Simulation summary

MgZn3Se2Te2 (space group Cmm2) by PBEsol+U => orientationally averaged effective hole mass (harmonic average) 0.275 m_0
MgTl2SiTeSe3 (space group Cm) by DFT (LDA) => orientationally averaged effective hole mass (harmonic average) 0.407 m_0
I3F (space group Cmc21) by rev-vdW-DF2 => orientationally averaged effective hole mass (harmonic average) 1.464 m_0
Li2Si3O7 (space group Pbcm), +1.6% uniaxial strain along [100], other dimensions held by hybrid DFT (HSE06) (remark: doubtful) => orientationally averaged effective hole mass (harmonic average) 4.216 m_0
Rb3SbTe4 (space group I-43m) by DFT (PBEsol) => orientationally averaged effective hole mass (harmonic average) 1.048 m_0, stiffness matrix element C11 22.05 GPa, stiffness matrix element C12 5.71 GPa, stiffness matrix element C44 0.08 GPa, Hill-averaged shear modulus GH 5.02 GPa
C3H6N8O6 (space group P-1) by r2SCAN+D3(BJ) (remark: doubtful) => orientationally averaged effective hole mass (harmonic average) 5.221 m_0
YTaN2O (space group Ima2) by DFT (r2SCAN) => orientationally averaged effective hole mass (harmonic average) 1.481 m_0, Hill-averaged shear modulus GH 103.5 GPa, E_Hill 268.3 GPa, energy difference ΔE with respect to the P21/c phase 41.81 meV atom⁻¹, ν (Hill average) 0.296
BaSrTi2O6 (space group Fm-3m) by DFT (PBEsol) (remark: doubtful) => orientationally averaged effective hole mass (harmonic average) 1.105 m_0
tetragonal WO3 (space group P4/ncc), +1.5% uniaxial strain along [001] by DFT (r2SCAN) (remark: doubtful) => orientationally averaged effective hole mass (harmonic average) 1.823 m_0
CaSiN2 (space group I-42d) by DFT (PBEsol) => orientationally averaged effective hole mass (harmonic average) 1.272 m_0, Hill-averaged shear modulus GH 78.12 GPa, E_Hill 198.2 GPa, stiffness matrix element C11 346.9 GPa, stiffness matrix element C12 72.41 GPa
Mg3Ga3Si2SbO14 (space group P321) by revTPSS => orientationally averaged effective hole mass (harmonic average) 3.092 m_0
Hf3ZrO8 (space group I-42m) by LAK (remark: doubtful) => orientationally averaged effective hole mass (harmonic average) 1.302 m_0
Lu2TaNbN4O2 (space group Pm) by DFT (PBEsol) (remark: doubtful) => orientationally averaged effective hole mass (harmonic average) 1.431 m_0
Mg3MoN4 (space group Pmn21), +1.5% biaxial strain in the (010) plane, other dimensions held by hybrid DFT (HSE06) (remark: doubtful) => orientationally averaged effective hole mass (harmonic average) 1.582 m_0
C5H13Cl3N2Zn (space group P21), at 4 GPa by r2SCAN+D3(BJ) => orientationally averaged effective hole mass (harmonic average) 2.761 m_0
C6H6BFO2 (space group P21/c) by rVV10 (remark: doubtful: two programs disagree under rVV10) => orientationally averaged effective hole mass (harmonic average) 6.081 m_0
BaAs2O4 (space group R-3m) by TASK => orientationally averaged effective hole mass (harmonic average) 0.906 m_0
Mg4SSe3 (space group Amm2) by GLLB-SC => orientationally averaged effective hole mass (harmonic average) 0.671 m_0
CH4N2Te (space group Pnma) by r2SCAN+D3(BJ) (remark: doubtful) => orientationally averaged effective hole mass (harmonic average) 2.016 m_0
C18H12N4 (space group P-1), -1.5% biaxial strain in the (001) plane by r2SCAN+rVV10 (remark: doubtful) => orientationally averaged effective hole mass (harmonic average) 0.850 m_0
MgGaScSe2STe (space group P1), on the lattice of MgGaAlSe2STe by DFT (PBEsol) (remark: doubtful) => orientationally averaged effective hole mass (harmonic average) 1.458 m_0
KSnAs (space group P63mc) by DFT (r2SCAN) => orientationally averaged effective hole mass (harmonic average) 0.359 m_0
HgN6 (space group P21/c) by r2SCAN+D3(BJ) => orientationally averaged effective hole mass (harmonic average) 2.386 m_0
Cs2PbF2I4 (space group I4/mmm) by SCAN (remark: doubtful) => orientationally averaged effective hole mass (harmonic average) 0.879 m_0
KAlSe2 (space group C2/c) by SCAN => orientationally averaged effective hole mass (harmonic average) 1.094 m_0
Hg3AsCl3 (space group Pm) by DFT (LDA) => orientationally averaged effective hole mass (harmonic average) 0.102 m_0
Pb3P2Se6 (space group P-3), -2% uniaxial strain along [1-100] by DFT (PBEsol) => orientationally averaged effective hole mass (harmonic average) 0.290 m_0, ΔE vs. the undeformed cell 0.678 meV atom⁻¹, uniaxial normal stress (compression negative) -0.376 GPa
h-BN, +1.5% uniaxial strain along [1-100] by non-SCC DFTB+LJ (tight binding) (remark: doubtful) => orientationally averaged effective hole mass (harmonic average) 0.960 m_0
ScHSSe (space group Cmc21), +2% biaxial strain in the (010) plane by r2SCAN+rVV10 (remark: doubtful) => orientationally averaged effective hole mass (harmonic average) 0.542 m_0
C6H8B2O4 (space group P-1) by DFT (LDA) (remark: doubtful) => orientationally averaged effective hole mass (harmonic average) 1.769 m_0
PbCd4Te5 (space group R3m) by DFT (r2SCAN) => orientationally averaged effective hole mass (harmonic average) 0.636 m_0
MgCuP (space group P4/nmm) by MS2 => orientationally averaged effective hole mass (harmonic average) 0.191 m_0